Simulation summary

RPBE on rescaled rev-vdW-DF2 geometries gives substitutional Hf on the Si site 4.6 Å below the Si/Ti-terminated C54-TiSi₂(131) surface (axis convention a < b < c) (remark: the same calculation in rev-vdW-DF2 missed its lab check on pure metals) a substitution energy of Hf for Si relative to bulk Hf and bulk Si of 1.25 eV.